Calculated properties

r2SCAN+rVV10 predicts that tetrakis(dimethylamido)hafnium adsorbed on a full inhibitor layer of (dimethylamino)trimethylsilane (bound by SiMe3(NMe2) → SiC5H14N* + H*; 2.7 per nm²) on bare CoSi₂(111) slab with a Si-Co-Si top trilayer (cell footprint 1.10 nm²) (remark: not checked against measurements) has a molecular adsorption energy, E(surface + molecule) − E(surface) − E(molecule) of -0.75 eV.
optB88-vdW//r2SCAN+rVV10 gives HfCl4 adsorbed on a full inhibitor layer of phenol (bound by phenol → C6H5O* + ½ H2; 4.7 per nm²) on bare Cu(111) surface (cell footprint 1.48 nm²) (remark: not checked against measurements) a molecular adsorption energy, E(surface + molecule) − E(surface) − E(molecule) of -0.52 eV.
rev-vdW-DF2//r2SCAN+rVV10 gives tetrakis(dimethylamido)hafnium adsorbed on a full inhibitor layer of acetylacetone (enol) (bound by Hacac + OH* → C5H7O2* + H2O; 2.8 per nm²), less one molecule per cell, on Cu₂O(100) with 5.6 bridging OH/nm² (model of native copper oxide) (cell footprint 1.43 nm²) (remark: not checked against measurements) a molecular adsorption energy, E(surface + molecule) − E(surface) − E(molecule) of -0.89 eV.
optB88-vdW//r2SCAN+rVV10 gives tetrakis(dimethylamido)hafnium adsorbed on a full inhibitor layer of 3-hexyne (bound by hexyne + H* → C6H11*; 3.1 per nm²), less one molecule per cell, on TiN(111) surface with a full O monolayer at bulk-continuation N sites, one in three O present as O-H (cell footprint 1.62 nm²) (remark: not checked against measurements) a molecular adsorption energy, E(surface + molecule) − E(surface) − E(molecule) of -0.83 eV.